Calculated properties

Q: What does B2GP-PLYP-D3(BJ)//ωB97X-D3(BJ) give for the gas-phase dissociative ionization e⁻ + ZrF4(OH2) → ZrF3(OH2)⁺ + F + 2 e⁻ (remark: not checked against measurements)?
A: The thermochemical threshold energy at 0 K is 12.98 eV.

Q: What does ωB97M-V//ωB97X-D3(BJ) give for gaseous RuMe(CO)2 (name: dicarbonyl(methyl)ruthenium)?
A: The change in the cation's energy on relaxing from the neutral's geometry is -1.59 eV and the change in the anion's energy on relaxing from the neutral's geometry is -0.19 eV.

Task: estimate the r²SCAN result for an O atom (bonded to 2 Ga; 2.50 Å from the defect) at interstitial H (charge -1; as H on metal; nearest metals In at 1.8 Å, In at 2.8 Å, Zn at 3.1 Å, Ga at 3.1 Å and Zn at 3.3 Å) in InGaZnO4 (amorphous, quench rate = 270 K/ps) (remark: such values missed their lab check; a learned potential made the glass; usually not the lowest form at this charge; the sign means little, as η is near 1).
Answer: quadrupole coupling C_Q of ¹⁷O -5.07 MHz and field-gradient asymmetry η 1

Q: What does RPBE//rev-vdW-DF2 give for SiI3OC(CH3)(CHC(CH3)(O))* on mixed Co/Si-terminated CoSi2(110) (remark: the same calculation in rev-vdW-DF2 missed its lab check; a lower, chelated state may have been missed)?
A: The adsorption energy (negative if bound) is 0.17 eV and the formation energy (against CH4(g), H2O(g), SiH4(g), HI(g) and H2(g)) is 4.60 eV.

Q: What does r2SCAN ΔSCF on r2SCAN+rVV10 geometries give for a Si atom (in C4H12N2Si; bonded to 2 N, and to O of the surface) of the adsorbed product of the step O-SiH(NMe2)2* + H → O-Si(NMe2)2* + H2 (earlier: SiH(NMe2)3 binds at O-H and loses NMe2 as HNMe2) on (101) surface of α-cristobalite SiO2 with a single-silanol density of 4.9 nm⁻² (coverage = 0.61/nm2) (remark: not checked against measurements; the product may have lower forms)?
A: The core-level Si 2p3/2 binding-energy shift (relative to Si bonded to H and 3 N in gaseous SiH(NMe2)3) is 0.77 eV, the initial-state part of the Si 2p3/2 shift (relative to Si bonded to H and 3 N in gaseous SiH(NMe2)3) is 1.60 eV and the final-state (screening) part of the Si 2p3/2 shift (relative to Si bonded to H and 3 N in gaseous SiH(NMe2)3) is -0.83 eV.

Task: estimate the r2SCAN-D4//ωB97X-D3(BJ) result for the gas-phase dissociative ionization e⁻ + Mo(EtCp)(CO)(NO) → Mo(EtCp)(CO) + NO⁺ + 2 e⁻ (remark: not checked against measurements).
Answer: thermochemical threshold energy at 0 K 13.33 eV

Task: estimate the r2SCAN+rVV10 result for a free-standing (011) film of 8 cation layers cut from polar orthorhombic (Pca21) HfO2 (polar axis c, with 3 HCl taken up on each face per 37 Å² cell) (remark: not checked against measurements; includes the effect of the field from its faces' net charge; it may have no barrier to the lower form; rough, as the bare film leaves this phase; only metastable).
Answer: energy change from the bare film (per HCl taken up, negative if favorable) -1.331 eV

Task: estimate the PBE0-D3(BJ)//ωB97X-D3(BJ) result for the removal of one fluorine atom from an isolated PbF2 molecule to leave PbF (remark: not checked against measurements).
Answer: bond dissociation energy at 0 K 4.33 eV

Q: What does optB88-vdW//rev-vdW-DF2 give for MoO(C6H6) adsorbed on the Mo(110) surface precovered with 10.7 × 10^14 O atoms/cm² (in-plane cell area 1.12 nm²) (remark: the same calculation in rev-vdW-DF2 missed its lab check on clean surfaces; the layer rearranges into a higher form than its reference, and a lower one may exist; the layer has a lower arrangement that the search missed; it binds differently on the clean surface)?
A: The change in adsorption energy from the clean surface (positive if weaker) is 0.98 eV.

Task: estimate the harmonic transition-state theory on rev-vdW-DF2 result for the elementary step CHC(CF)O* + * → CHC(C)O* + F* on Cu(111) (remark: this method missed its lab check on barriers).
Answer: log10 of the forward rate constant in s⁻¹ (200 °C) 3.9, log10 of the forward rate constant in s⁻¹ (300 °C) 5.6, log10 of the forward rate constant in s⁻¹ (400 °C) 6.8 and log10 of the backward rate constant in s⁻¹ (300 °C, per site at unit coverages) 5.6

Task: estimate the transition-state theory on r2SCAN+rVV10 result for one NO molecule in hydrogenated amorphous silicon carbonitride (a-SiCN:H, 21 at.% H, Si46N32C26H28 cell) (remark: not checked against measurements; the glass is a bond-switching model; the search can miss sites where the gas takes an electron or reacts; for the intact gas, which may also react with the glass; may be too low, as a cell with no path isn't counted; uncertain by an order of magnitude or more; a real film may be far more permeable; in some cells the gas reacts beyond the saddle).
Answer: log10 of the permeability in mol/(m s Pa) (dilute gas, 25 °C, median over 3 cells) -31.6, log10 of the permeability in mol/(m s Pa) (dilute gas, 200 °C, median over 3 cells) -25.7 and log10 of the permeability in mol/(m s Pa) (dilute gas, 400 °C, median over 3 cells) -22.7

Task: estimate the r2SCAN-D4/SMD//B3LYP-D4 with no outer waters result for the ligand substitution [Ni(H2O)6]²⁺ + C2H3N4⁻ ⇄ [Ni(C2H4N4)(OH)(H2O)4]⁺ + H2O in aqueous medium (ligand, in any protonation state: 3-amino-1,2,4-triazole) (remark: the same calculation in ωB97M-V/SMD missed its lab check; the method's mean absolute error on like measurements is 8.8 log units).
Answer: log10 of the binding constant at 25 °C 12.0

Q: What does DD-r2SCAN give for P on Al's site in wurtzite AlN [P63mc] (in its lowest form at each charge) (remark: not checked against measurements)?
A: The lowest principal value of the elastic dipole (positive if it expands the crystal) (charge -2, Fermi level at the valence band top) is 10.5 eV, the middle principal value of the elastic dipole (positive if it expands the crystal) (charge -2, Fermi level at the valence band top) is 13.4 eV and the highest principal value of the elastic dipole (positive if it expands the crystal) (charge -2, Fermi level at the valence band top) is 24.7 eV.

Q: What does transition-state theory with Eckart tunneling on PW6B95-D3(BJ)//ωB97X-D3(BJ) give for the gas-phase abstraction Pt(CH3)2(cod) + CH3 → Pt(CH2)(CH3)(cod) + CH4 (cod: 1,5-cyclooctadiene) (remark: not checked against measurements)?
A: The log10 of the rate constant in cm³ molecule⁻¹ s⁻¹ (100 °C, high-pressure limit) is -17.1, the log10 of the rate constant in cm³ molecule⁻¹ s⁻¹ (200 °C, high-pressure limit) is -16.4, the log10 of the rate constant in cm³ molecule⁻¹ s⁻¹ (300 °C, high-pressure limit) is -15.9 and the log10 of the rate constant in cm³ molecule⁻¹ s⁻¹ (400 °C, high-pressure limit) is -15.5.

Task: estimate the PBE0-D3(BJ)//ωB97X-D3(BJ) result for the gas-phase dissociative electron attachment e⁻ + RuCpEt(CO)2 → RuCp(CO)2 + C2H5⁻ (remark: not checked against measurements).
Answer: thermochemical threshold energy at 0 K 2.51 eV

Q: What does ωB97M-V//ωB97X-D3(BJ) give for the gas-phase dissociation V(SH)2⁺ → V(SH)⁺ + SH (remark: not checked against measurements)?
A: The dissociation energy at 0 K is 2.32 eV.

Task: estimate the HSE result for O vacancy in the vicinity of the a-InGaZnO4/a-SiO2 interface (model no. 2) (layer: amorphous SiO2, distance from interface 2: 1.8 Å, bonded atoms: 1 In + 1 Si) (remark: one site in one model).
Answer: net spin moment (charge state +2) 0.00 μB and shortest distance across the vacancy, Si-In (charge state +2) 4.81 Å

Task: estimate the r2SCAN-D4//ωB97X-D3(BJ) result for the gas-phase reaction Mo(MeCp)(CO)(NO) + Si(NH2)4 → MoH(NHSi(NH2)3)(MeCp)(CO)(NO) (second reactant: a molecular model of an amino group; surface modeled: silicon nitride) (remark: not checked against measurements).
Answer: reaction enthalpy at 298 K -78.2 kJ/mol

Task: estimate the ωB97X-D3(BJ) result for gaseous TiCpF3 (name: (cyclopentadienyl)trifluorotitanium).
Answer: zero-point energy 2.529 eV

Task: estimate the GGA-PBEsol result for the rutile modification of TiO2 ((101) film strained 25% of the way to the lattice of RhO2, space group P21/c, the ideal rutile cell's axes, single domain at 0 K and fixed strain) (remark: the same calculation in r2SCAN+rVV10 missed its lab check; a very soft mode makes the permittivity uncertain normal to the film; functionals disagree over twofold along one direction; its symmetry isn't settled; undoped rutile TiO2 comes out much too soft).
Answer: mean static permittivity 590, static permittivity normal to the film 950, static permittivity along a 408, static permittivity along b 336 and static permittivity along c 1030

Task: estimate the HSE06 on r2SCAN geometries result for a Ga atom (neighbours O at 1.85, 1.86 and 1.89 Å; nearest metal Ga at 2.99 Å; 1.91 Å from the defect) with the most spin in its sphere at an O vacancy (charge +1; the missing O was bonded to 3 Ga; nearest metals Ga at 1.9 Å, Ga at 2.0 Å, Ga at 2.5 Å, In at 3.2 Å and Ga at 3.3 Å) in amorphous InGaO_x (In/Ga = 1/2) (remark: not checked against measurements; a learned potential made the glass; it may ionize in a larger cell; this method's Ga and In couplings were 30 to 70% too small in two measured radicals; the isotropic part lacks core polarization; this form is never the stable one in HSE06).
Answer: isotropic ⁶⁹Ga hyperfine coupling 2835 MHz, principal ⁶⁹Ga hyperfine value (smallest in size) 2764 MHz, principal ⁶⁹Ga hyperfine value (middle in size) 2765 MHz and principal ⁶⁹Ga hyperfine value (largest in size) 2976 MHz

Task: estimate the a collision-limit estimate on ωB97M(2)//PBE0-D3(BJ) result for the gas-phase reaction AlCl2(OAc) → AlCl2 + OAc (remark: not checked against measurements).
Answer: log10 of an upper bound on the high-pressure rate constant in s⁻¹ (200 °C) -43.7, log10 of an upper bound on the high-pressure rate constant in s⁻¹ (300 °C) -32.7 and log10 of an upper bound on the high-pressure rate constant in s⁻¹ (400 °C) -24.9

Q: What does GGA-PBEsol give for Ni diffusion along the symmetrical [1-10] tilt boundary (Σ = 3, (111) boundary plane) in face-centred cubic Al (remark: the same calculation in r2SCAN missed its lab check)?
A: The activation energy including any defect formation (along [1-10]) is 1.39 eV, the activation energy including any defect formation (along [11-2]) is 1.39 eV, the activation energy in the easiest direction minus the bulk's is -0.24 eV and the activation energy in the easiest direction minus the bulk's, plus the segregation energy is -0.24 eV.

Q: What does r2SCAN+rVV10 give for the reaction [C5H13O2Si]* + Ru(tmm)(CO)3 → [C5H13O2Si]Ru(tmm)(CO)2* + CO (Ru(tmm)(CO)3 = tricarbonyl(trimethylenemethane)ruthenium) at a full inhibitor layer of trimethoxy(propyl)silane (bound by Si(nPr)(OMe)3 + H* → SiC5H13O2* + CH4O; 1.6 per nm²) on a-Ta2O5 (4.7 OH/nm²) (A = 1.27 nm² per cell) (remark: not checked against measurements; an unconfirmed saddle; one patch of a glass that a learned potential made; the slab has a lower form)?
A: The transition-state energy (relative to the separated reactants) is 1.21 eV and the activation barrier (from the adsorbed state) is 1.91 eV.